Relaxed structures from a DFT study of Nb at the Σ7 (0001) twist grain boundary in hcp Ru

They can include metastable forms and reference structures, such as a clean host or a free molecule. Learned potentials proposed many of the starting structures, and made any amorphous part.

A periodic cell (NbRu251), relaxed in r2SCAN with the first 42 atoms held:
252
Lattice="12.3917 0 0 -6.1959 10.7316 0 0 0 25.8435" pbc="T T T"
Ru 8.261 0 1.094
Ru 2.065 3.577 1.094
Ru -4.131 7.154 1.094
Ru 5.596 0.525 1.155
Ru 2.943 1.006 1.155
Ru 0.365 1.547 1.186
Ru 10.049 2.046 1.155
Ru 7.354 2.487 1.186
Ru 4.674 3.119 1.186
Ru -0.6 4.102 1.155
Ru 9.139 4.584 1.155
Ru 6.561 5.124 1.186
Ru 3.853 5.623 1.155
Ru 1.158 6.065 1.186
Ru -1.523 6.697 1.186
Ru 5.596 7.679 1.155
Ru 2.943 8.161 1.155
Ru 0.365 8.702 1.186
Ru -2.343 9.2 1.155
Ru -5.039 9.642 1.186
Ru 4.674 10.274 1.186
Ru 4.131 0 24.749
Ru 6.796 0.525 24.688
Ru 9.449 1.006 24.688
Ru -0.365 1.547 24.658
Ru 2.343 2.046 24.688
Ru 5.038 2.487 24.658
Ru 7.718 3.119 24.658
Ru -2.065 3.577 24.749
Ru 0.6 4.102 24.688
Ru 3.253 4.584 24.688
Ru 5.831 5.124 24.658
Ru 8.539 5.623 24.688
Ru -1.158 6.065 24.658
Ru 1.522 6.697 24.658
Ru 4.131 7.154 24.749
Ru 6.796 7.679 24.688
Ru -2.943 8.161 24.688
Ru -0.365 8.702 24.658
Ru 2.343 9.2 24.688
Ru 5.038 9.642 24.658
Ru -4.674 10.274 24.658
Ru 4.127 0 3.298
Ru 1.483 0.495 3.253
Ru 11.217 1.04 3.252
Ru 8.56 1.527 3.256
Ru 5.878 2.044 3.254
Ru 3.233 2.552 3.255
Ru 0.588 3.076 3.254
Ru 10.322 3.577 3.298
Ru 7.68 4.072 3.255
Ru 5.022 4.616 3.254
Ru 2.366 5.104 3.255
Ru -0.319 5.622 3.263
Ru -2.963 6.128 3.255
Ru 6.783 6.652 3.254
Ru 4.127 7.154 3.296
Ru 1.482 7.65 3.253
Ru -1.174 8.194 3.253
Ru -3.831 8.681 3.255
Ru 5.878 9.198 3.252
Ru 3.232 9.705 3.254
Ru 0.587 10.229 3.256
Ru 5.6 0.509 5.38
Ru 2.948 1.022 5.378
Ru 0.297 1.53 5.386
Ru 10.022 2.043 5.377
Ru 7.366 2.548 5.39
Ru 4.712 3.07 5.391
Ru 2.059 3.577 5.368
Ru -0.596 4.085 5.379
Ru 9.144 4.599 5.385
Ru 6.493 5.109 5.391
Ru 3.832 5.621 5.377
Ru 1.171 6.126 5.391
Ru -1.485 6.648 5.392
Ru 8.254 7.154 5.361
Ru 5.6 7.662 5.377
Ru 2.949 8.177 5.378
Ru 0.295 8.686 5.396
Ru -2.367 9.202 5.377
Ru -5.024 9.702 5.386
Ru 4.711 10.225 5.386
Ru 2.06 10.73 5.362
Ru 1.471 0.503 7.524
Ru 11.204 1.026 7.521
Ru 8.544 1.528 7.539
Ru 5.883 2.043 7.531
Ru 3.231 2.556 7.546
Ru 0.59 3.064 7.526
Ru 10.307 3.576 7.542
Ru 7.666 4.082 7.535
Ru 5.009 4.603 7.53
Ru 2.357 5.101 7.529
Ru -0.312 5.621 7.547
Ru -2.97 6.123 7.527
Ru 6.774 6.644 7.537
Ru 1.466 7.666 7.518
Ru -1.186 8.186 7.52
Ru -3.844 8.685 7.535
Ru 5.884 9.197 7.523
Ru 3.234 9.71 7.536
Ru 0.581 10.219 7.544
Ru 4.121 0 7.557
Ru 4.12 7.152 7.554
Ru 2.048 3.585 9.634
Ru -0.595 4.063 9.646
Ru 1.171 6.12 9.647
Ru 8.248 7.154 9.613
Ru 2.055 10.727 9.62
Ru 5.594 0.501 9.666
Ru 2.945 1.025 9.663
Ru 0.302 1.528 9.655
Ru 10.008 2.047 9.652
Ru 7.353 2.535 9.664
Ru 4.7 3.081 9.668
Ru 9.151 4.603 9.675
Ru 6.496 5.111 9.667
Ru 3.814 5.624 9.661
Ru -1.5 6.661 9.663
Ru 5.59 7.658 9.658
Ru 2.952 8.181 9.657
Ru 0.301 8.678 9.676
Ru -2.384 9.205 9.659
Ru -5.036 9.686 9.657
Ru 4.699 10.236 9.659
Ru 1.502 0.452 11.726
Ru 11.216 1.084 11.724
Ru 5.817 2.029 11.738
Ru 7.693 4.034 11.739
Ru 5.018 4.662 11.734
Ru 1.514 7.634 11.737
Ru -1.176 8.286 11.745
Ru 5.817 9.184 11.73
Ru 4.115 0.019 11.825
Ru 8.52 1.526 11.766
Ru 3.242 2.567 11.767
Ru 0.624 3.009 11.767
Ru 10.269 3.537 11.823
Ru 2.329 5.104 11.793
Nb -0.434 5.607 11.831
Ru -3.012 6.14 11.779
Ru 6.764 6.643 11.757
Ru 4.13 7.153 11.826
Ru -3.873 8.688 11.766
Ru 3.247 9.726 11.764
Ru 0.597 10.205 11.765
Ru 8.272 0.003 14.019
Ru 2.079 3.572 14.02
Ru -4.12 7.162 14.023
Ru 10.888 0.468 14.107
Ru 1.171 1.094 14.106
Ru 3.869 1.532 14.079
Ru 6.576 2.033 14.109
Ru 9.147 2.571 14.083
Ru -0.591 3.071 14.062
Ru 4.69 4.04 14.113
Ru 7.371 4.667 14.115
Ru -2.341 5.101 14.096
Ru 2.968 6.157 14.091
Ru 5.613 6.631 14.082
Ru -1.503 7.609 14.107
Ru 1.173 8.245 14.114
Ru 3.868 8.688 14.072
Ru 6.572 9.186 14.106
Ru -3.241 9.722 14.076
Ru -0.591 10.206 14.078
Ru 0.436 5.614 14.154
Ru 4.142 0.001 16.221
Ru 6.798 0.503 16.179
Ru 9.445 1.027 16.18
Ru -0.301 1.541 16.173
Ru 2.383 2.05 16.182
Ru 5.038 2.54 16.179
Ru 7.691 3.084 16.183
Ru -2.051 3.578 16.223
Ru 0.601 4.069 16.198
Ru 3.249 4.603 16.185
Ru 5.893 5.114 16.181
Ru 8.575 5.632 16.191
Ru -1.161 6.119 16.189
Ru 1.506 6.674 16.204
Ru 4.148 7.161 16.226
Ru 6.798 7.66 16.182
Ru -2.946 8.182 16.179
Ru -0.303 8.689 16.178
Ru 2.385 9.21 16.182
Ru 5.038 9.697 16.177
Ru -4.699 10.239 16.175
Ru 8.27 0.002 18.288
Ru 10.923 0.507 18.315
Ru 1.185 1.028 18.316
Ru 3.844 1.531 18.305
Ru 6.506 2.044 18.316
Ru 9.157 2.555 18.305
Ru -0.585 3.067 18.311
Ru 2.077 3.575 18.293
Ru 4.726 4.083 18.318
Ru 7.381 4.606 18.318
Ru -2.354 5.108 18.309
Ru 0.311 5.622 18.319
Ru 2.967 6.133 18.31
Ru 5.615 6.647 18.308
Ru -4.122 7.157 18.29
Ru -1.47 7.661 18.319
Ru 1.187 8.188 18.321
Ru 3.845 8.689 18.306
Ru 6.506 9.201 18.315
Ru -3.234 9.71 18.304
Ru -0.583 10.224 18.305
Ru 4.136 0 20.481
Ru 6.793 0.51 20.464
Ru 9.445 1.024 20.464
Ru -0.296 1.534 20.453
Ru 2.368 2.046 20.464
Ru 5.025 2.55 20.454
Ru 7.68 3.072 20.455
Ru -2.059 3.578 20.481
Ru 0.598 4.087 20.465
Ru 3.249 4.6 20.466
Ru 5.9 5.111 20.455
Ru 8.563 5.625 20.465
Ru -1.171 6.128 20.454
Ru 1.486 6.65 20.454
Ru 4.137 7.156 20.483
Ru 6.793 7.665 20.465
Ru -2.947 8.179 20.466
Ru -0.296 8.689 20.453
Ru 2.369 9.202 20.465
Ru 5.025 9.706 20.454
Ru -4.711 10.227 20.454
Ru 8.263 0 22.547
Ru 2.068 3.576 22.548
Ru -4.128 7.154 22.548
Ru 10.908 0.494 22.59
Ru 1.173 1.039 22.59
Ru 3.829 1.526 22.588
Ru 6.512 2.043 22.59
Ru 9.157 2.551 22.588
Ru -0.589 3.076 22.589
Ru 4.712 4.071 22.59
Ru 7.369 4.616 22.59
Ru -2.366 5.104 22.59
Ru 0.317 5.62 22.589
Ru 2.962 6.128 22.59
Ru 5.607 6.653 22.589
Ru -1.483 7.649 22.591
Ru 1.173 8.194 22.59
Ru 3.83 8.681 22.589
Ru 6.513 9.198 22.59
Ru -3.234 9.706 22.589
Ru -0.589 10.23 22.588

A periodic cell (NbRu251), relaxed in r2SCAN with the first 42 atoms held:
252
Lattice="12.3917 0 0 -6.1959 10.7316 0 0 0 25.8435" pbc="T T T"
Ru 8.261 0 1.094
Ru 2.065 3.577 1.094
Ru -4.131 7.154 1.094
Ru 5.596 0.525 1.155
Ru 2.943 1.006 1.155
Ru 0.365 1.547 1.186
Ru 10.049 2.046 1.155
Ru 7.354 2.487 1.186
Ru 4.674 3.119 1.186
Ru -0.6 4.102 1.155
Ru 9.139 4.584 1.155
Ru 6.561 5.124 1.186
Ru 3.853 5.623 1.155
Ru 1.158 6.065 1.186
Ru -1.523 6.697 1.186
Ru 5.596 7.679 1.155
Ru 2.943 8.161 1.155
Ru 0.365 8.702 1.186
Ru -2.343 9.2 1.155
Ru -5.039 9.642 1.186
Ru 4.674 10.274 1.186
Ru 4.131 0 24.749
Ru 6.796 0.525 24.688
Ru 9.449 1.006 24.688
Ru -0.365 1.547 24.658
Ru 2.343 2.046 24.688
Ru 5.038 2.487 24.658
Ru 7.718 3.119 24.658
Ru -2.065 3.577 24.749
Ru 0.6 4.102 24.688
Ru 3.253 4.584 24.688
Ru 5.831 5.124 24.658
Ru 8.539 5.623 24.688
Ru -1.158 6.065 24.658
Ru 1.522 6.697 24.658
Ru 4.131 7.154 24.749
Ru 6.796 7.679 24.688
Ru -2.943 8.161 24.688
Ru -0.365 8.702 24.658
Ru 2.343 9.2 24.688
Ru 5.038 9.642 24.658
Ru -4.674 10.274 24.658
Ru 4.128 0.005 3.298
Ru 1.485 0.497 3.254
Ru 11.219 1.043 3.253
Ru 8.564 1.53 3.256
Ru 5.88 2.046 3.253
Ru 3.234 2.554 3.255
Ru 0.59 3.079 3.263
Ru -2.067 3.58 3.297
Ru 7.681 4.074 3.253
Ru 5.023 4.62 3.253
Ru 2.366 5.108 3.254
Ru -0.315 5.625 3.254
Ru -2.961 6.132 3.254
Ru 6.786 6.656 3.254
Ru 4.129 7.157 3.297
Ru 1.484 7.651 3.254
Ru -1.172 8.198 3.254
Ru -3.829 8.685 3.255
Ru 5.88 9.201 3.252
Ru 3.235 9.709 3.255
Ru 0.59 10.234 3.255
Ru 8.26 0.006 5.361
Ru 5.605 0.514 5.379
Ru 2.951 1.029 5.383
Ru 0.302 1.538 5.389
Ru 10.03 2.052 5.382
Ru 7.372 2.554 5.389
Ru 4.718 3.077 5.387
Ru 2.064 3.584 5.366
Ru -0.591 4.093 5.38
Ru 9.146 4.606 5.376
Ru 6.496 5.116 5.387
Ru 3.833 5.63 5.378
Ru 1.176 6.131 5.394
Ru -1.48 6.658 5.386
Ru -4.132 7.16 5.36
Ru 5.603 7.669 5.376
Ru 2.952 8.183 5.378
Ru 0.301 8.695 5.391
Ru -2.363 9.207 5.378
Ru -5.019 9.708 5.389
Ru 4.714 10.23 5.388
Ru 1.483 0.514 7.521
Ru 11.203 1.037 7.515
Ru 8.559 1.542 7.543
Ru 5.893 2.052 7.526
Ru 3.243 2.558 7.53
Ru 10.316 3.58 7.541
Ru 7.669 4.093 7.524
Ru 5.015 4.614 7.526
Ru 2.357 5.122 7.533
Ru -0.302 5.637 7.521
Ru -2.957 6.142 7.534
Ru 6.783 6.656 7.534
Ru 1.476 7.667 7.532
Ru -1.18 8.198 7.524
Ru -3.836 8.694 7.537
Ru 5.891 9.209 7.525
Ru 3.238 9.718 7.538
Ru 0.589 10.232 7.541
Ru 4.124 0.012 7.56
Ru 0.587 3.079 7.557
Ru 4.128 7.165 7.553
Ru 8.261 0.012 9.621
Ru 0.307 1.532 9.646
Ru 2.068 3.589 9.626
Ru -0.608 4.107 9.649
Ru -1.493 6.683 9.649
Ru -4.133 7.163 9.616
Ru 5.603 0.512 9.662
Ru 2.952 1.047 9.679
Ru 10.032 2.064 9.675
Ru 7.37 2.552 9.657
Ru 4.712 3.091 9.66
Ru 9.152 4.615 9.655
Ru 6.504 5.125 9.658
Ru 3.829 5.639 9.658
Ru 1.167 6.123 9.673
Ru 5.604 7.672 9.66
Ru 2.959 8.19 9.661
Ru 0.313 8.701 9.665
Ru -2.373 9.22 9.662
Ru -5.027 9.703 9.662
Ru 4.706 10.247 9.659
Ru 11.216 1.081 11.745
Ru 5.856 2.039 11.723
Ru 7.706 4.058 11.723
Ru 5.04 4.679 11.731
Ru -0.384 5.67 11.734
Ru 1.522 7.635 11.734
Ru -1.16 8.268 11.732
Ru 5.825 9.202 11.733
Ru 4.136 0.009 11.83
Ru 1.54 0.449 11.75
Ru 8.527 1.549 11.768
Ru 3.296 2.579 11.789
Nb 0.617 3.103 11.844
Ru 10.283 3.6 11.835
Ru 2.366 5.149 11.769
Ru -2.944 6.164 11.759
Ru 6.79 6.644 11.76
Ru 4.143 7.171 11.825
Ru -3.857 8.688 11.762
Ru 3.25 9.736 11.763
Ru 0.597 10.22 11.765
Ru 8.262 7.145 14.015
Ru 2.068 10.72 14.018
Ru 10.872 0.448 14.124
Ru 1.155 1.075 14.117
Ru 3.851 1.521 14.093
Ru 6.548 2.016 14.112
Ru 9.139 2.558 14.08
Ru -0.647 3.016 14.112
Ru 2.121 3.568 14.068
Ru 4.679 4.025 14.108
Ru 7.362 4.651 14.109
Ru -2.344 5.097 14.076
Ru 0.377 5.573 14.092
Ru 2.952 6.136 14.091
Ru 5.599 6.616 14.077
Ru -1.517 7.595 14.103
Ru 1.16 8.223 14.111
Ru 3.855 8.679 14.077
Ru 6.561 9.178 14.108
Ru -3.251 9.716 14.075
Ru -0.597 10.189 14.078
Ru 6.788 0.488 16.18
Ru 9.432 1.014 16.186
Ru -0.309 1.512 16.202
Ru 2.371 2.03 16.193
Ru 5.027 2.528 16.184
Ru 7.681 3.071 16.178
Ru 10.326 3.569 16.238
Ru 0.593 4.067 16.185
Ru 3.245 4.598 16.197
Ru 5.889 5.102 16.18
Ru 8.568 5.619 16.179
Ru -1.163 6.101 16.174
Ru 1.486 6.645 16.178
Ru 4.137 7.146 16.223
Ru 6.79 7.644 16.178
Ru -2.955 8.168 16.175
Ru -0.312 8.674 16.178
Ru 2.37 9.194 16.178
Ru 5.027 9.679 16.183
Ru -4.707 10.221 16.188
Ru -2.061 10.717 16.225
Ru 10.912 0.493 18.323
Ru 1.18 1.015 18.324
Ru 3.836 1.52 18.309
Ru 6.499 2.034 18.317
Ru 9.146 2.544 18.308
Ru -0.59 3.058 18.311
Ru 2.067 3.567 18.294
Ru 4.722 4.073 18.319
Ru 7.375 4.595 18.316
Ru -2.36 5.101 18.305
Ru 0.303 5.61 18.317
Ru 2.956 6.124 18.306
Ru 5.608 6.636 18.305
Ru 8.264 7.145 18.286
Ru -1.477 7.648 18.314
Ru 1.179 8.171 18.315
Ru 3.834 8.676 18.306
Ru 6.499 9.186 18.319
Ru -3.24 9.697 18.306
Ru -0.589 10.212 18.306
Ru 2.065 10.721 18.289
Ru 6.788 0.503 20.465
Ru 9.439 1.017 20.466
Ru -0.301 1.526 20.456
Ru 2.364 2.04 20.465
Ru 5.02 2.544 20.456
Ru 7.676 3.066 20.454
Ru 10.327 3.571 20.483
Ru 0.592 4.081 20.464
Ru 3.245 4.594 20.466
Ru 5.896 5.105 20.455
Ru 8.56 5.617 20.464
Ru -1.176 6.121 20.453
Ru 1.48 6.643 20.454
Ru 4.132 7.148 20.482
Ru 6.789 7.657 20.464
Ru -2.951 8.17 20.465
Ru -0.3 8.681 20.452
Ru 2.363 9.194 20.466
Ru 5.02 9.697 20.455
Ru -4.715 10.219 20.456
Ru -2.064 10.724 20.482
Ru 2.065 3.574 22.548
Ru 8.262 7.151 22.547
Ru 2.065 10.728 22.547
Ru 10.906 0.491 22.592
Ru 1.171 1.035 22.591
Ru 3.827 1.523 22.589
Ru 6.511 2.04 22.59
Ru 9.155 2.548 22.59
Ru -0.592 3.072 22.589
Ru 4.71 4.068 22.59
Ru 7.367 4.613 22.59
Ru -2.368 5.101 22.589
Ru 0.314 5.617 22.59
Ru 2.959 6.125 22.59
Ru 5.605 6.65 22.589
Ru -1.485 7.646 22.59
Ru 1.17 8.19 22.59
Ru 3.827 8.677 22.589
Ru 6.511 9.194 22.591
Ru -3.236 9.702 22.59
Ru -0.591 10.227 22.589

A periodic cell (NbRu251), relaxed in r2SCAN with the first 42 atoms held:
252
Lattice="12.3917 0 0 -6.1959 10.7316 0 0 0 25.8435" pbc="T T T"
Ru 8.261 0 1.094
Ru 2.065 3.577 1.094
Ru -4.131 7.154 1.094
Ru 5.596 0.525 1.155
Ru 2.943 1.006 1.155
Ru 0.365 1.547 1.186
Ru 10.049 2.046 1.155
Ru 7.354 2.487 1.186
Ru 4.674 3.119 1.186
Ru -0.6 4.102 1.155
Ru 9.139 4.584 1.155
Ru 6.561 5.124 1.186
Ru 3.853 5.623 1.155
Ru 1.158 6.065 1.186
Ru -1.523 6.697 1.186
Ru 5.596 7.679 1.155
Ru 2.943 8.161 1.155
Ru 0.365 8.702 1.186
Ru -2.343 9.2 1.155
Ru -5.039 9.642 1.186
Ru 4.674 10.274 1.186
Ru 4.131 0 24.749
Ru 6.796 0.525 24.688
Ru 9.449 1.006 24.688
Ru -0.365 1.547 24.658
Ru 2.343 2.046 24.688
Ru 5.038 2.487 24.658
Ru 7.718 3.119 24.658
Ru -2.065 3.577 24.749
Ru 0.6 4.102 24.688
Ru 3.253 4.584 24.688
Ru 5.831 5.124 24.658
Ru 8.539 5.623 24.688
Ru -1.158 6.065 24.658
Ru 1.522 6.697 24.658
Ru 4.131 7.154 24.749
Ru 6.796 7.679 24.688
Ru -2.943 8.161 24.688
Ru -0.365 8.702 24.658
Ru 2.343 9.2 24.688
Ru 5.038 9.642 24.658
Ru -4.674 10.274 24.658
Ru 4.13 0.001 3.298
Ru 1.485 0.496 3.253
Ru 11.221 1.041 3.254
Ru 8.563 1.528 3.256
Ru 5.881 2.044 3.254
Ru 3.236 2.551 3.255
Ru 0.59 3.076 3.255
Ru -2.066 3.578 3.305
Ru 7.681 4.071 3.254
Ru 5.024 4.617 3.253
Ru 2.367 5.104 3.254
Ru -0.316 5.622 3.254
Ru -2.96 6.129 3.255
Ru 6.787 6.654 3.253
Ru 4.13 7.155 3.296
Ru 1.485 7.649 3.253
Ru -1.172 8.194 3.254
Ru -3.829 8.682 3.256
Ru 5.88 9.198 3.253
Ru 3.235 9.707 3.253
Ru 0.59 10.231 3.255
Ru 5.604 0.509 5.379
Ru 2.953 1.022 5.379
Ru 0.301 1.534 5.394
Ru 10.03 2.045 5.38
Ru 7.373 2.549 5.393
Ru 4.716 3.072 5.389
Ru 2.067 3.577 5.361
Ru -0.591 4.088 5.38
Ru 9.147 4.599 5.38
Ru 6.496 5.111 5.388
Ru 3.833 5.623 5.375
Ru 1.178 6.128 5.387
Ru -1.48 6.649 5.393
Ru -4.132 7.156 5.361
Ru 5.605 7.663 5.376
Ru 2.952 8.178 5.376
Ru 0.301 8.688 5.389
Ru -2.362 9.202 5.379
Ru -5.019 9.704 5.389
Ru 4.717 10.225 5.387
Ru 2.063 10.73 5.361
Ru 1.476 0.507 7.531
Ru 11.22 1.027 7.518
Ru 8.551 1.533 7.53
Ru 5.893 2.045 7.53
Ru 3.243 2.554 7.54
Ru 0.59 3.064 7.53
Ru 7.667 4.077 7.518
Ru 5.014 4.606 7.526
Ru 2.36 5.109 7.535
Ru -0.306 5.629 7.518
Ru -2.951 6.136 7.529
Ru 6.785 6.646 7.534
Ru 1.478 7.662 7.525
Ru -1.18 8.181 7.531
Ru -3.836 8.688 7.539
Ru 5.893 9.197 7.525
Ru 3.241 9.71 7.534
Ru 0.587 10.222 7.539
Ru 4.128 0.001 7.558
Ru 10.324 3.578 7.568
Ru 4.128 7.155 7.551
Ru 8.259 0.001 9.616
Ru 2.063 3.577 9.616
Ru -4.131 7.154 9.616
Ru 5.601 0.502 9.664
Ru 2.959 1.024 9.664
Ru 0.31 1.537 9.675
Ru 10.023 2.036 9.653
Ru 7.369 2.538 9.675
Ru 4.709 3.084 9.662
Ru -0.581 4.086 9.654
Ru 9.141 4.61 9.654
Ru 6.503 5.113 9.657
Ru 3.822 5.628 9.656
Ru 1.174 6.118 9.657
Ru -1.489 6.656 9.675
Ru 5.604 7.652 9.658
Ru 2.961 8.183 9.657
Ru 0.314 8.687 9.662
Ru -2.369 9.206 9.664
Ru -5.029 9.691 9.662
Ru 4.709 10.232 9.657
Ru 1.525 0.447 11.734
Ru 11.258 1.05 11.746
Ru 5.817 2.031 11.735
Ru 7.667 4.032 11.746
Ru 5.025 4.672 11.728
Ru -0.346 5.652 11.747
Ru 1.529 7.619 11.728
Ru -1.155 8.254 11.734
Ru 5.828 9.175 11.73
Ru 4.128 0 11.833
Ru 8.509 1.516 11.776
Ru 3.256 2.57 11.762
Ru 0.626 3.037 11.776
Ru 2.342 5.109 11.762
Ru -2.946 6.18 11.775
Ru 6.793 6.631 11.761
Ru 4.128 7.155 11.821
Ru -3.857 8.692 11.763
Ru 3.249 9.724 11.761
Ru 0.594 10.202 11.762
Nb 10.324 3.578 11.867
Ru 2.068 3.578 14.018
Ru -4.13 7.154 14.018
Ru 2.068 10.73 14.018
Ru 10.87 0.46 14.122
Ru 1.154 1.096 14.106
Ru 3.85 1.532 14.079
Ru 6.572 2.03 14.105
Ru 9.125 2.55 14.115
Ru -0.574 3.046 14.116
Ru 4.685 4.038 14.11
Ru 7.359 4.667 14.123
Ru -2.35 5.132 14.115
Ru 0.366 5.601 14.122
Ru 2.943 6.146 14.075
Ru 5.599 6.626 14.075
Ru -1.523 7.604 14.106
Ru 1.158 8.233 14.11
Ru 3.856 8.687 14.074
Ru 6.556 9.189 14.109
Ru -3.249 9.719 14.079
Ru -0.595 10.209 14.079
Ru 4.133 0 16.219
Ru 6.79 0.502 16.181
Ru 9.437 1.017 16.199
Ru -0.311 1.525 16.195
Ru 2.37 2.05 16.181
Ru 5.026 2.537 16.178
Ru 7.676 3.085 16.194
Ru -2.063 3.577 16.219
Ru 0.6 4.084 16.199
Ru 3.242 4.602 16.181
Ru 5.883 5.113 16.179
Ru 8.558 5.63 16.199
Ru -1.162 6.12 16.195
Ru 1.49 6.658 16.179
Ru 4.133 7.154 16.219
Ru 6.788 7.658 16.181
Ru -2.956 8.179 16.181
Ru -0.312 8.689 16.179
Ru 2.368 9.201 16.181
Ru 5.025 9.691 16.179
Ru -4.707 10.236 16.178
Ru 10.913 0.504 18.318
Ru 1.181 1.025 18.319
Ru 3.836 1.529 18.306
Ru 6.496 2.042 18.319
Ru 9.15 2.554 18.309
Ru -0.591 3.067 18.31
Ru 2.071 3.576 18.293
Ru 4.718 4.082 18.316
Ru 7.373 4.605 18.318
Ru -2.36 5.107 18.31
Ru 0.303 5.62 18.318
Ru 2.956 6.131 18.305
Ru 5.605 6.646 18.305
Ru -4.131 7.159 18.293
Ru -1.478 7.662 18.319
Ru 1.178 8.181 18.316
Ru 3.834 8.683 18.305
Ru 6.499 9.197 18.316
Ru -3.241 9.709 18.305
Ru -0.591 10.222 18.306
Ru 2.063 10.727 18.293
Ru 4.131 0 20.482
Ru 6.787 0.509 20.466
Ru 9.44 1.022 20.467
Ru -0.301 1.532 20.456
Ru 2.363 2.045 20.466
Ru 5.019 2.55 20.455
Ru 7.675 3.072 20.456
Ru -2.065 3.577 20.48
Ru 0.593 4.086 20.466
Ru 3.244 4.6 20.466
Ru 5.895 5.111 20.453
Ru 8.558 5.623 20.467
Ru -1.175 6.127 20.456
Ru 1.48 6.649 20.453
Ru 4.131 7.154 20.482
Ru 6.787 7.663 20.466
Ru -2.952 8.178 20.466
Ru -0.3 8.688 20.455
Ru 2.363 9.2 20.466
Ru 5.02 9.703 20.453
Ru -4.716 10.225 20.455
Ru 8.261 -0.001 22.548
Ru 2.065 3.576 22.548
Ru -4.131 7.154 22.548
Ru 10.906 0.493 22.59
Ru 1.171 1.039 22.59
Ru 3.827 1.526 22.589
Ru 6.51 2.042 22.59
Ru 9.155 2.551 22.59
Ru -0.592 3.075 22.59
Ru 4.71 4.071 22.59
Ru 7.366 4.616 22.591
Ru -2.369 5.103 22.59
Ru 0.315 5.62 22.59
Ru 2.959 6.128 22.59
Ru 5.604 6.653 22.589
Ru -1.486 7.649 22.59
Ru 1.17 8.193 22.591
Ru 3.827 8.68 22.589
Ru 6.51 9.197 22.591
Ru -3.237 9.705 22.59
Ru -0.592 10.23 22.589
